First-principles data

Compound, Case, Theory, Remark, Result
Ru(CH2CHCH2)2(ads) → Ru(CH2CHCH2)(CH2CHCH)(ads) + H(ads) on the Ru(0001) surface, -, RPBE//rev-vdW-DF2, this method puts whole depositions too far uphill, reaction energy at infinite separation of the adsorbed species -0.53 eV
transition structure for formation of BBr2CH2CH3 and Zn(C2H5)Br via gas-phase ligand exchange of BBr3 with Zn(C2H5)2, reaction path with 2S+1 = 1, ωB97X-D3(BJ), -, imaginary frequency magnitude 262 cm-1; Br–Zn distance for the extra bond between the two reactants 2.91 Å; MBO(Br–Zn) for the additional bond between reactants 1 and 2 0.14; Hirshfeld partial charge summed over the first reactant's atoms 0.02 e
BClBr + Cl channel of gas-phase BCl2Br dissociation, -, PBE0-D3(BJ)//ωB97X-D3(BJ), not checked against measurements, "bond strength (BDE, 0 K) 4.99 eV"
the gas-phase reaction Al(CH3)I2 → AlI2 + CH3, -, RPBE//PBE0-D3(BJ), not checked against measurements, reaction enthalpy Δ_rH at T = 298 K 289.0 kJ mol⁻¹